hexagonal LiCaGa (P-6m2), constrained to the LiCaSn lattice; r2SCAN; mean distance to the closest neighbouring atom: 2.961 Å; avg. NN distance at the Ga site (3 neighbors): 2.815 Å
monoclinic Co2Al5 (C2/m), biaxially strained by +2.4% in the (100) plane, cell otherwise fixed; LDA; mean distance to the closest neighbouring atom: 2.488 Å; distance from cobalt to the closest atom in its first coordination shell: 2.477 Å; maximum first-shell bond length around cobalt: 2.734 Å
trigonal LaScO3 (P3m1), constrained to the LaLuO3 lattice; PBEsol (remark: doubtful); mean distance to the closest neighbouring atom: 2.190 Å
monoclinic InAl3O6 (Cm), constrained to the InGa3O6 lattice; PBEsol; mean distance to the closest neighbouring atom: 1.881 Å; avg. 1NN shell distance (Al site): 1.912 Å
triclinic TaNb2WO8 (P-1), uniaxial [010] strain of -3%, laterally clamped; r2SCAN; mean distance to the closest neighbouring atom: 1.980 Å; distance from oxygen to the closest atom in its first coordination shell: 1.947 Å; maximum first-shell bond length around oxygen: 2.084 Å
VBr3, two-dimensional crystal, in-plane εxx = εyy = +1%; PBEsol; mean distance to the closest neighbouring atom: 2.513 Å; thickness t measured between outermost atomic centres: 2.884 Å; distance from vanadium to the closest atom in its first coordination shell: 2.513 Å; maximum first-shell bond length around vanadium: 2.513 Å
TiSeTe, two-dimensional crystal, constrained to the MoSeTe lattice; PBEsol; mean distance to the closest neighbouring atom: 2.587 Å; thickness t measured between outermost atomic centres: 3.527 Å; avg. NN distance at the Ti site (6 neighbors): 2.635 Å
monoclinic LiScVS4 (P2/m), constrained to the LiScNbS4 lattice; PBEsol; mean distance to the closest neighbouring atom: 2.440 Å; avg. NN distance at the V site (6 neighbors): 2.396 Å
HfPtSe10, sheet, on the lattice of HfZrSe10; LDA; mean distance to the closest neighbouring atom: 2.565 Å; thickness t measured between outermost atomic centres: 4.586 Å; avg. NN distance at the Pt site (8 neighbors): 2.666 Å
rhombohedral CdZn3S3Se (R3m), biaxially strained by +3% in the (0001) plane, cell otherwise fixed; PBEsol; mean distance to the closest neighbouring atom: 2.415 Å; distance from cadmium to the closest atom in its first coordination shell: 2.557 Å; maximum first-shell bond length around cadmium: 2.604 Å
V2O5, two-dimensional crystal, uniaxial Δa/a0 = +2.4% at fixed transverse dimensions, with a the shortest lattice vector; PBE; mean distance to the closest neighbouring atom: 1.708 Å; thickness t measured between outermost atomic centres: 4.381 Å; distance from oxygen to the closest atom in its first coordination shell: 1.577 Å; maximum first-shell bond length around oxygen: 2.001 Å
half-Heusler HfPtSn, constrained to the TiPtSn lattice; PBE; mean distance to the closest neighbouring atom: 2.698 Å; avg. NN distance at the Hf site (4 neighbors): 2.698 Å
hexagonal MoN (P-6m2), constrained to the TaN lattice; PBEsol; mean distance to the closest neighbouring atom: 2.218 Å; avg. NN distance at the Mo site (6 neighbors): 2.218 Å
InGaSe2, sheet; PBEsol; mean distance to the closest neighbouring atom: 2.556 Å; thickness t measured between outermost atomic centres: 5.080 Å; cell parameter a: 3.873 Å; avg. NN distance at the Se site (3 neighbors): 2.558 Å
rhombohedral In2Ga3N5 (R3m), sheared by +3% between the [1-100] and [11-20] axes; r2SCAN; mean distance to the closest neighbouring atom: 1.993 Å; distance from gallium to the closest atom in its first coordination shell: 1.922 Å; maximum first-shell bond length around gallium: 2.030 Å
hexagonal LaPd2 (P6/mmm), biaxially strained by +2% in the (0001) plane, cell otherwise fixed; PBEsol; mean distance to the closest neighbouring atom: 2.839 Å; distance from lanthanum to the closest atom in its first coordination shell: 3.236 Å; maximum first-shell bond length around lanthanum: 3.236 Å
2H-WTe2 (P63/mmc), +2.4% biaxial strain in the (0001) plane, other dimensions held; rev-vdW-DF2; mean distance to the closest neighbouring atom: 2.753 Å; distance from tellurium to the closest atom in its first coordination shell: 2.753 Å; maximum first-shell bond length around tellurium: 2.753 Å
rhombohedral SrSnS3 (R3m), constrained to the SrGeS3 lattice; rev-vdW-DF2; mean distance to the closest neighbouring atom: 2.701 Å; avg. NN distance at the Sn site (6 neighbors): 2.691 Å
tetragonal PbAl2SnO6 (P4/mmm), constrained to the PbTi2SnO6 lattice; LDA; mean distance to the closest neighbouring atom: 2.070 Å; avg. NN distance at the Al site (6 neighbors): 1.944 Å
BaHgGeSe4 (Ama2), +3.6% shear strain between [001] and [010]; r2SCAN; mean distance to the closest neighbouring atom: 2.530 Å; distance from selenium to the closest atom in its first coordination shell: 2.323 Å; maximum first-shell bond length around selenium: 2.578 Å
Pd2Pt2GeSi3 (Pm), on the lattice of Pd2Ni2GeSi3; PBE; mean distance to the closest neighbouring atom: 2.417 Å; avg. NN distance at the Pt site (10 neighbors): 2.617 Å
rhombohedral Mn2SeTe (R-3m), sheared by +2.4% between the [11-20] and [1-100] axes; PBEsol; mean distance to the closest neighbouring atom: 2.666 Å; distance from selenium to the closest atom in its first coordination shell: 2.614 Å; maximum first-shell bond length around selenium: 2.650 Å
trigonal CoNi2Si6 (P-3m1), biaxially strained by -4.5% in the (0001) plane, cell otherwise fixed; PBEsol; mean distance to the closest neighbouring atom: 2.227 Å; distance from cobalt to the closest atom in its first coordination shell: 2.218 Å; maximum first-shell bond length around cobalt: 2.241 Å
trigonal HgO (P3221), +0.75% strain applied along the [1-100] axis; PBE+D3(BJ) (remark: doubtful); mean distance to the closest neighbouring atom: 2.071 Å; distance from oxygen to the closest atom in its first coordination shell: 2.071 Å; maximum first-shell bond length around oxygen: 2.071 Å